Calculations on a P monovacancy in P6S18Zn4 (No. 12) (4i site at (0.02, 0, 0.85), under the growth conditions most favorable for the defect) with r²SCAN+rVV10 with HSE06 band edges yield a formation energy with Fermi level in mid gap of 2.01 eV.

With HSE06 hybrid DFT, we obtain for a pair made of a Ba dopant on a Hf site and a Ta dopant on a Hf site in monoclinic hafnium oxide (No. 14) (remark: the host may rearrange around Ba_Hf–Ta_Hf(+2); a lower state of Ba_Hf–Ta_Hf(+2) may be missing; shallow levels aren't counted) a highest stable charge of 2 e.

With r2SCAN meta-GGA, we obtain for a pair made of a Cl dopant on a Se site and a Cl dopant on a Se site in zinc-blende ZnSe (No. 216) a binding energy (positive if they attract) (Cl_Se(+1) + Cl_Se(+1) → Cl_Se–Cl_Se(+2)) of -0.36 eV.

With r2SCAN meta-GGA, we obtain for a dilute Al dopant in RhZr (No. 62) (remark: it replaces Zr; with a chemical potential of -0.84 eV for the replaced atom) a heat of solution from its element of -0.42 eV.

Calculations on a (001)-oriented perrierite-type O22Si4Sr4Ti5 surface (No. 12) (2 O termination above Sr2Si and, on the other side, 2 O termination above Ti4O4) with r2SCAN meta-GGA yield a mean surface energy of 1.17 J/m², a filled surface states above valence top of 1.15 eV and a mean tensile surface stress averaged over directions of 0.5 N/m.

With r²SCAN with HSE06 band edges, we obtain for a Li dopant on a Cd site in CdF6Sn (No. 148) (remark: further charges may be stable) an emission width at 300 K (electron capture at charge 0) of 0.87 eV.

Calculations on gamma-bismuth triborate (No. 14) with r²SCAN with HSE06 band edges yield a n type limit below conduction band of 1.11 eV.

Calculations on a (-211)-oriented ordered Ge0.1875Si0.8125 surface (No. 1) (GeSi7 termination above Ge2Si6, from the bulk band edges) with HSE06 hybrid DFT yield an electron affinity of 4.25 eV.

With r²SCAN+rVV10 with HSE06 band edges, we obtain for a Si dopant on a Ga site in CdGa4Sb4Se (No. 160) (Wyckoff site 3a, (x, y, z) = (0, 0, 0.6), atomic chemical potentials minimizing the defect formation energy) a formation energy with Fermi level at valence band top (charge +1) of 0.17 eV and a formation energy with Fermi level at valence band top (charge 0) of 0.96 eV.

Calculations on Zr on the Cu site in Cu4S16Zr7 (No. 160) (Wyckoff site 3a, (x, y, z) = (0, 0, 0.29), atomic chemical potentials minimizing the defect formation energy) with r²SCAN with HSE06 band edges (remark: further charges may be stable; Its formation energy is below zero at every Fermi level, so either the crystal takes up this defect in bulk, or a competing phase that would limit it isn't listed) yield a formation energy with Fermi level in mid gap of -1.81 eV.

With r2SCAN meta-GGA, we obtain for a pair made of a Ca dopant on an Al site and a Ga dopant on an Al site in wurtzite aluminum nitride a transition level above valence band (+1/0) of 0.03 eV and a transition level above valence band (0/-1) of 0.65 eV.

Calculations on a dilute Si dopant in N4Ti3V (No. 221) with r2SCAN meta-GGA (remark: it replaces Ti) yield a heat of solution at saturation of 2.08 eV and a change of volume of -3.1 Å³ per solute atom.